triclinic AgAu3Hg4S4 [P-1, triclinic]; HSE06; longest distance from Hg to its first shell of neighbours 2.623 Å
orthorhombic AgCuHgGeSe4 [Ama2, orthorhombic], -2.4% uniaxial strain along [100]; r²SCAN; longest distance from Hg to its first shell of neighbours 2.715 Å; mean transverse strain 1.139 %
wurtzite-stannite Ag2HgSnSe4, -2% uniaxial strain along [001]; r²SCAN; longest distance from Hg to its first shell of neighbours 2.713 Å; mean transverse strain 0.715 %
monoclinic ordered Zn0.6Cd0.2Hg0.2Se0.2Te0.8 [Pm, monoclinic], +3% uniaxial strain along [010]; r²SCAN; longest distance from Hg to its first shell of neighbours 2.816 Å; mean transverse strain -0.943 %
triclinic C14H8Hg2I4S6 [P-1, triclinic], +0.75% biaxial strain in the (001) plane; HSE06+D3; longest distance from Hg to its first shell of neighbours 2.864 Å; strain normal to the (001) plane -0.914 %
triclinic ordered HgTe0.5S0.5 [P1, triclinic], +1.2% uniaxial strain along [100]; PBEsol; longest distance from Hg to its first shell of neighbours 3.135 Å; mean transverse strain -0.286 %
monoclinic ordered PbZn0.5Hg0.5Te2 [P2/m, monoclinic], at 3 GPa; r²SCAN; longest distance from Hg to its first shell of neighbours 3.014 Å; change in volume -5.412 %
Cd4HgTe2Se3 [Cm], +1.5% biaxial strain in the (100) plane; r²SCAN; longest distance from Hg to its first shell of neighbours 2.728 Å; strain normal to the (100) plane -1.382 %
monoclinic Cd5HgS3TeSe2 [Cm, monoclinic], -1.6% biaxial strain in the (001) plane; HSE06; longest distance from Hg to its first shell of neighbours 2.646 Å; strain normal to the (001) plane 1.821 %
monoclinic Hf3CdHg2Ga6 [C2/m, monoclinic], at 6 GPa; r²SCAN; longest distance from Hg to its first shell of neighbours 2.967 Å; change in volume -4.791 %
monoclinic Hg2SO4 [P2/c, monoclinic], +1.2% biaxial strain in the (001) plane; r²SCAN+D3(BJ); longest distance from Hg to its first shell of neighbours 2.230 Å; strain normal to the (001) plane -1.532 %